DFT results

[MS-PBEl] chalcopyrite AgAlS2: relative total energy (Ama2 phase taken as zero) = -107.6 meV atom⁻¹